First-principles data

When CdSnAs2 (I-42d) is measured, the electron affinity is 4.9 eV.
Task: estimate the PBE result for the (110) surface of chalcopyrite CdSnAs2 [I-42d] (8.6 Å film).
Answer: conduction band minimum below the vacuum level 4.27 eV

Task: estimate the r²SCAN result for ordered InAs0.4Sb0.6 [No. 160].
Answer: ΔE_f -0.28 eV per atom

Task: estimate the PBEsol result for a FeSbAs(100) slab [No. 31] (4.5 Å slab) (remark: doubtful).
Answer: average nearest-neighbor distance 2.247 Å, film thickness (nucleus to nucleus) 3.042 Å and shortest interatomic distance d_min 1.951 Å

Task: estimate the MACE-MPA-0+D3(BJ) (machine-learned potential) result for CdZnSnO4 [No. 51].
Answer: volume per atom 13.1 Å³ per atom

Q: What does rSCAN give for a neutral As_P center in Ga2AlPAs2 [No. 119] (periodic cell with 30 atoms)?
A: The calculated largest eigenvalue gap in the neighborhood of the Fermi level is 1.774 eV and the calculated ε(lowest unoccupied) − ε(highest occupied) is 1.774 eV.

Q: What does PET-OMat-S (machine-learned potential) give for the (010) surface of CoWP [Pnma] (7.5 Å film)?
A: The E_surf is 2.36 J m-2.

Task: estimate the PET-OMAD-S+D3(BJ) (machine-learned potential) result for Hf2ZrS3Se3 [No. 8].
Answer: volume per atom 21.5 Å³ per atom

Measurements on NiSi2 (Fm-3m) find a = 5.41 Å (C1 (CaF2 type)) and a density of 4.83 g/cm³ (cubic, 298 K).
Q: What does PBE give for fluorite-type nickel disilicide?
A: The a-axis length is 5.443 Å, the density is 4.730 g/cm^3, the average nearest-neighbor distance is 2.357 Å and the mean nearest-neighbour (NN) distance of nickel for a coordination number of 8 is 2.357 Å.

Q: What does WC give for a Zn_Al center in D0a Cu3Al (x_Zn = 25%)?
A: The density of states within about 0.4 eV of the Fermi energy is 0.316 states/eV per atom.

Task: estimate the r2SCAN+rVV10 result for a neutral Mo-on-W antisite in WMoSe2Te2 [P3m1] (under +2.25% of biaxial strain in the (0001) plane, 24-atom cell, from the pure elements) (remark: doubtful: it includes the strain energy of another functional's geometry).
Answer: ΔE_f -0.61 eV

Q: What does optB88-vdW give for a free-standing 2D crystal of ReSSe [No. 164] (thickness of 4 layers)?
A: The work function Φ is 4.47 eV.

Q: What does PET-OMat-S (machine-learned potential) give for a Mg_Ti center in TiWC [No. 156] (1/9 substitution)?
A: The ΔE_sub is 2.41 eV.

Q: What does PBEsol give for a β-cobalt(110) slab (7.3 Å slab)?
A: The density of states within about 0.2 eV of the Fermi energy is 1.076 states/eV per atom, the degree of spin polarisation around E_F is -73.39 % and the largest atomic spin magnetic moment is 1.814 μ_B.

Q: What does LDA give for an As_Si center in FeSi-type ruthenium monosilicide [No. 198] (1/16 substitution) (remark: doubtful: it includes the strain energy of another functional's geometry)?
A: The ΔE_sub is 1.35 eV.

Task: estimate the r²SCAN result for a Ba_Sr center in SrBe3O4 [No. 190] (1/6 substitution) (remark: doubtful: it includes the strain energy of another functional's geometry).
Answer: ΔE_sub 0.50 eV

Q: What does PBE+D3(BJ) give for a free-standing 2D crystal of AgP2BiSe6 [No. 148] (thickness of 2 layers)?
A: The energy of cleavage is 0.37 J m-2.